First-principles data

Q: What does DFT-HSE06 give for the (311) surface of L12 Pt3Sn (space group Pm-3m) (7.2 Å film) (remark: doubtful: it includes the strain energy of another functional's geometry)?
A: The surface formation energy is 1.74 J/m².